With LAK on r2SCAN geometries, we obtain for an O atom (bonded to 2 In, 1 Ga and 1 Zn at 1.89 to 2.24 Å) in amorphous InGaZnO4 (cooled at 270 K/ps) (defect-free, quenched sample 8) (remark: such values missed their lab check; a learned potential made the glass) a ¹⁷O QCC (C_Q) of -3.08 MHz.